First-principles data

a single Pd adatom at a close-packed step of Ta(110) / r2SCAN+rVV10 (remark: this method missed its lab check on barriers; the slab's magnetism may be an artefact) / hopping barrier along the step's foot 0.514 eV